Task: estimate the transition-state theory on r2SCAN+rVV10 with rev-vdW-DF2's prefactor result for an isolated Ti adatom on clean β-Mo2N(001) (remark: this method missed its lab check on barriers; the slab's magnetism may be an artefact).
Answer: single-path hopping rate in the most favourable direction at 25 °C 26 s⁻¹, single-path hopping rate in the most favourable direction at 100 °C 4700 s⁻¹, single-path hopping rate in the most favourable direction at 250 °C 1.7e+06 s⁻¹ and single-path hopping rate in the most favourable direction at 400 °C 4.5e+07 s⁻¹